First-principles data

| compound | case | theory | remark | result |
|---|---|---|---|---|
| hydroxylated wurtzite ZnO(0001) (5.6 bridging OH per nm²) with adsorbed BCl$_{3}$ | undissociated, 0.92 molecules/nm² | r2SCAN+rVV10 | the slab has an unscreened polarization field; at best metastable, as a reacted form is lower in r2SCAN+rVV10; a bond of the surface opens | deformation energy of the surface 2.47 eV; deformation energy of the adsorbate 2.75 eV; interaction energy of the deformed adsorbate and surface -8.05 eV; nonlocal dispersion term of the adsorption energy -0.35 eV; zero-point energy change on adsorption 0.02 eV; highest harmonic wavenumber of the adsorbate 1254 cm-1 |
| EtOH adsorbed on TiN(111), with a full layer of NH in the places of the next N | undissociated, 1.08 molecules/nm² | r2SCAN+rVV10 | an idealized termination | deformation energy of the surface 0.06 eV; deformation energy of the adsorbate 0.01 eV; interaction energy of the deformed adsorbate and surface -0.56 eV; nonlocal dispersion term of the adsorption energy -0.23 eV |
| MoF$_{6}$ on an otherwise clean Pt(111) surface | undissociated, 0.94 molecules/nm² | r2SCAN+rVV10 | - | deformation energy of the surface 0.01 eV; deformation energy of the adsorbate 0.08 eV; interaction energy of the deformed adsorbate and surface -0.73 eV; nonlocal dispersion term of the adsorption energy -0.36 eV |
| SiMe4 adsorbed on amorphous SiO2 with 4.1 OH per nm² | undissociated, 0.69 molecules/nm² | r2SCAN+rVV10 | one small patch, and a learned potential made the glass; the surface is metastable, as it has a lower form | deformation energy of the surface 0.02 eV; deformation energy of the adsorbate 0.04 eV; interaction energy of the deformed adsorbate and surface -0.69 eV; nonlocal dispersion term of the adsorption energy -0.40 eV |
| B2H6 adsorbed on 4H-SiC(0001), with one H on each top Si atom | coverage 1.02 per nm², intact | r2SCAN+rVV10 | - | deformation energy of the surface 0.00 eV; deformation energy of the adsorbate 0.00 eV; interaction energy of the deformed adsorbate and surface -0.16 eV; nonlocal dispersion term of the adsorption energy -0.13 eV |
| MgCp2 adsorbed on β-Si3N4(0001) with 6.0 F and 6.0 NH per nm² | coverage 0.67 per nm², intact | r2SCAN+rVV10 | - | deformation energy of the surface 0.02 eV; deformation energy of the adsorbate 0.01 eV; interaction energy of the deformed adsorbate and surface -0.56 eV; nonlocal dispersion term of the adsorption energy -0.41 eV |
| SiPh(OMe)3 adsorbed on bare RuO2(110) | undissociated, 0.85 molecules/nm² | r2SCAN+rVV10 | the slab's magnetism is unchecked; the slab's magnetism is probably much exaggerated; at best metastable, as a reacted form is lower in r2SCAN+rVV10 | deformation energy of the surface 0.12 eV; deformation energy of the adsorbate 0.41 eV; interaction energy of the deformed adsorbate and surface -3.24 eV; nonlocal dispersion term of the adsorption energy -0.93 eV |
| thiophene adsorbed on bare anatase TiO2(101) | undissociated, 0.86 molecules/nm² | r2SCAN+rVV10 | - | deformation energy of the surface 0.06 eV; deformation energy of the adsorbate 0.01 eV; interaction energy of the deformed adsorbate and surface -0.75 eV; nonlocal dispersion term of the adsorption energy -0.33 eV |